## Te5Se in I4/mmm
r²SCAN+rVV10, for the best-conducting or the mean polarisation results
energy of the first plasmon for the polarisation of highest conductivity or averaged over polarisations: 5.58 eV

## Rb<sub>6</sub>GaP<sub>2</sub> in Ibam, wavelength: 555, thickness: 200
r²SCAN, for the best-conducting or the mean polarisation results
energy of the first plasmon for the polarisation of highest conductivity or averaged over polarisations: 1.29 eV

## Y<sub>5</sub>Si<sub>2</sub>Sb<sub>2</sub> in Cmce
r²SCAN, for the best-conducting or the mean polarisation results
remark: above a zero of ε1 at 0.64 eV that is too damped to count
energy of the first plasmon for the polarisation of highest conductivity or averaged over polarisations: 14.92 eV

## MgAgGa in Pnma
r²SCAN, for the best-conducting or the mean polarisation results
energy of the first plasmon for the polarisation of highest conductivity or averaged over polarisations: 11.02 eV

## PtAuTe4 in P-3m1
r²SCAN+rVV10, for the best-conducting or the mean polarisation results
remark: above a zero of ε1 at 5.96 eV that is too damped to count
energy of the first plasmon for the polarisation of highest conductivity or averaged over polarisations: 18.27 eV

## In2SnTa2O6 in R-3
r²SCAN+rVV10, for the best-conducting or the mean polarisation results
remark: above a zero of ε1 at 0.44 eV that is too damped to count
energy of the first plasmon for the polarisation of highest conductivity or averaged over polarisations: 12.75 eV

## CaHf<sub>3</sub>N<sub>4</sub> in Pm-3m
r²SCAN, for the best-conducting or the mean polarisation results
energy of the first plasmon for the polarisation of highest conductivity or averaged over polarisations: 2.45 eV

## Sr<sub>4</sub>Ta<sub>3</sub>VO<sub>12</sub> in C2/m
r²SCAN, for the best-conducting or the mean polarisation results
remark: above a zero of ε1 at 0.75 eV that is too damped to count
energy of the first plasmon for the polarisation of highest conductivity or averaged over polarisations: 13.04 eV

## Sr<sub>4</sub>TiTa<sub>3</sub>O<sub>12</sub> in Cmmm
r²SCAN, for the best-conducting or the mean polarisation results
energy of the first plasmon for the polarisation of highest conductivity or averaged over polarisations: 2.08 eV

## TiVSi<sub>4</sub> in F222, wavelength: 250, thickness: 10
PBEsol, for the best-conducting or the mean polarisation results
remark: above a zero of ε1 at 0.71 eV that is too damped to count
energy of the first plasmon for the polarisation of highest conductivity or averaged over polarisations: 19.64 eV

## YTiN<sub>2</sub> in R-3m
r²SCAN, for the best-conducting or the mean polarisation results
remark: above a zero of ε1 at 1.97 eV that is too damped to count
energy of the first plasmon for the polarisation of highest conductivity or averaged over polarisations: 14.07 eV

## tantalum triselenide in P2<sub>1</sub>/m, wavelength: 633, thickness: 10
r²SCAN, for the best-conducting or the mean polarisation results
remark: above a zero of ε1 at 0.38 eV that is too damped to count
energy of the first plasmon for the polarisation of highest conductivity or averaged over polarisations: 20.97 eV